gallium nitride (GaN), F at an interstitial site complexed with Mn substituting for Ga, charge +1, spin 1, about Cs symmetry, nucleus: Ga with 4 N at 1.93 to 2.02 Å, 3.23 Å from the atom with the most spin by HSE (remark: may be spin-contaminated) -> ⁶⁹Ga quadrupole coupling constant 20.5 MHz, asymmetry parameter of the electric-field-gradient (EFG) tensor 0.02, site spin magnetisation (Voronoi-cell integration) 0.008 electrons, s-projected spin magnetization within the atom's PAW sphere 0.003 electrons, net p-electron spin within the atom's projector augmented-wave sphere 0.006 electrons